Simulation summary

| Crystal | Case | Theory | ⁶⁹Ga quadrupolar coupling constant CQ [MHz] | Site spin magnetisation (Voronoi-cell integration) [electrons] |
|---|---|---|---|---|
| α-GaN | Fe_Ga–P_N complex, charge 0, spin 5/2, about C3v symmetry, nucleus: Ga with 4 N at 1.94 to 1.96 Å, 4.8 Å from the atom with the most spin | r2SCAN on HSE06 geometries | 4.62 | 0.004 |